Ru2PtNiAl4 in R-3m, (11-20) surface, 6.3 Å film by HSE03 (remark: doubtful: it includes the strain energy of another functional's geometry) -> surface energy 2.04 J/m²
FeRh2Sn in I4/mmm, (100) surface, 8.2 Å film by HSE06 -> magnetic moment 1.11 μB per atom
NaReF6 in Fm-3m, (110) surface, 8.9 Å film by r²SCAN -> electron affinity 5.97 eV
Ag3Cu2Al5 in Cm, Zn_Al (next to 1 Ag, 6 Al and 5 Cu), substituted fraction x = 1/15 by GGA-PBEsol -> substitution energy -0.09 eV
O1-NiO2 in P-3m1 by SCAN+rVV10 -> calculated widest gap near the Fermi level 1.285 eV, calculated gap between filled and empty levels 1.285 eV
BaAg2SiS2Te2 in C2 by GGA-PBEsol -> formation energy -0.69 eV per atom
Sr6IrPt in P-31c by SCAN+rVV10 -> density of states within about 0.4 eV of the Fermi level 0.586 states/eV per atom
CaAu2AgAl2(10-10) slab in P-3m1, film thickness 7.7 Å by r²SCAN -> surface energy 1.27 J/m²
BeAgVO4 in I-4, Be_i^{0}, 35-atom supercell by DSH -> calculated gap between filled and empty levels 4.434 eV, net spin moment of the cell 2 μB, largest spin moment on one atom 0.820 μB
SrPdP(100) slab in I41md, film thickness 8.4 Å by MS1 -> density of states within about 0.2 eV of the Fermi level 0.623 states/eV per atom
Ba3SiO5 in I4/mcm, Y_Ba (10-fold site), substituted fraction x = 1/12 by r²SCAN -> lattice constant a 7.219 Å, lattice constant c 11.52 Å, mean distance from the doped site to its 10 nearest neighbours 2.871 Å, change in volume per atom -0.044 %
CoAgAl2(100) slab in I-4m2, film thickness 11.0 Å by HSE06 -> work function 3.95 eV
zinc blende BAs, Cr_B, substituted fraction x = 1/27 by GGA-PBEsol -> net spin moment of the cell 3 μB, largest spin moment on one atom 2.469 μB
In2PAs in P-6m2, (11-20) surface, 9.7 Å film by MS-B86bl (remark: doubtful: it includes the strain energy of another functional's geometry) -> surface energy 0.44 J/m²
K3NaZn2Sn2 in Pm, Vac_K^{0} (site 2 of 3), 32-atom supercell by r²SCAN -> mean outward shift of the defect site's first shell of neighbours -0.083 Å, largest shift of a host atom 0.732 Å
NaScS2 in R-3m, As_S, substituted fraction x = 1/14 by r²SCAN -> calculated widest gap near the Fermi level 1.446 eV, calculated gap between filled and empty levels 0.000 eV
ordered Mg0.5Zn0.5Se in Cm, Vac_Zn^{0} (site 1 of 3), 24-atom supercell by r²SCAN -> net spin moment of the cell 2 μB, largest spin moment on one atom 0.379 μB
CaMgAl4 in F-43m, Vac_Al^{0}, 48-atom supercell by r²SCAN -> mean outward shift of the defect site's first shell of neighbours 0.016 Å, largest shift of a host atom 0.088 Å
Sc3Zr3MnAs2 in P31m, Na_Zr, substituted fraction x = 1/9 by BEEF-vdW -> density of states within about 0.4 eV of the Fermi level 0.986 states/eV per atom
In3Al2P2As3(100) slab in Imm2, film thickness 8.2 Å by r²SCAN -> ionization energy 5.38 eV
Hf2SnS6 in P-31m, free-standing 2D crystal, 3 layers thick by HSE06+D3 -> electron affinity 5.63 eV
Sc4Sb2PS in P2/m, Vac_Sb^{0} (site 1 of 2), 32-atom supercell by HSE06 -> density of states within about 0.4 eV of the Fermi level 0.319 states/eV per atom
LaZnC in C2/m, Ga_Zn, substituted fraction x = 1/8 by r²SCAN -> substitution energy -0.74 eV
Ca2Cu3(11-20) slab in P-3m1, film thickness 8.2 Å by vdW-DF-cx -> density of states within about 0.2 eV of the Fermi level 0.509 states/eV per atom
La2Cu4AlSn3 in C222, In_Sn (4-fold site), substituted fraction x = 1/9 by r²SCAN -> substitution energy 0.19 eV
In3GaS4 in P2/m, Se substituting for S (site 1 of 4), 1 in 16 by DD-RSH-CAM -> calculated widest gap near the Fermi level 2.425 eV, calculated gap between filled and empty levels 2.425 eV
ScIn3Ti2Zn2N2 in Fmmm by LDA -> density of states within about 0.4 eV of the Fermi level 0.672 states/eV per atom
BaH5O3Br in P4/nmm, N_O (1-fold site), substituted fraction x = 1/12 by r2SCAN+D3(BJ)-ATM -> calculated widest gap near the Fermi level 3.561 eV, calculated gap between filled and empty levels 1.496 eV
Co5Pd in P4/mmm by GGA-PBEsol (remark: without LO-TO splitting) -> highest zone-center phonon 264 cm⁻¹
TlMnVCl6(11-20) slab in P312, film thickness 6.3 Å by SevenNet-0 (machine-learned potential) -> surface energy 0.10 J/m²
NaNiAsO4 in R-3, N_O (3-fold site), substituted fraction x = 1/24 by GGA-PBEsol -> net spin moment of the cell 11 μB, largest spin moment on one atom 1.561 μB
Cs2WClBr5 in I4mm, neutral W-on-Br antisite (site 1 of 2), 36-atom cell by r²SCAN -> density of states within about 0.4 eV of the Fermi level 0.658 states/eV per atom